Calculated properties

Compound & Symmetry & Method & Remark & ΔE relative to R-3c [meV/atom] \\
\hline
carbon dioxide & Cmce & HSE06 & doubtful: it includes the strain energy of another functional's geometry & -1.59 \\